DFT results

| formula | space group | system | functional | remark | result |
|---|---|---|---|---|---|
| diamond cubic Si | Fd-3m | Au on Si's site next to N on Si's site, charge +1, Cs symmetry, local vibrational mode: the 2nd highest of 2 | r²SCAN | - | harmonic wavenumber 638 cm-1; harmonic wavenumber (64-site cell, one k-point) 640 cm-1; harmonic wavenumber (¹⁵N in place of ¹⁴N at the defect's N) 622 cm-1; harmonic wavenumber (³⁰Si in place of ²⁸Si at a Si 1.86 Å from the defect's N) 636 cm-1 |
| α-cristobalite SiO2(101) with 4.9 single silanols per nm² | - | band of the O-H stretch of hydrogen-bonded OH bonded to Si (the 2nd highest in wavenumber of 3 such; one mode per cell) at the reacting site after the step O-H* + Si(nPr)(OMe)3 → O-Si(nPr)(OMe)2* + MeOH, 1.6 nm² cell | rev-vdW-DF2 | such values missed their lab check in r2SCAN+rVV10; the product may have lower forms | harmonic wavenumber 3411 cm-1 |
| clean β-Si3N4(0001) surface | - | band of the rock of CH3 bonded to C (mixed with the rock of CH2 bonded to C and N; the 4th highest in wavenumber of 4 such; one mode per cell) at the reacting site after the step Hf(NEtMe)4 → Hf(NEtMe)3* + NEtMe*, computational cell 1.5 nm² in area | r²SCAN+rVV10 | such values missed their lab check in r2SCAN+rVV10; the product may have lower forms | harmonic wavenumber 794 cm-1; harmonic wavenumber with D in place of H 586 cm-1 |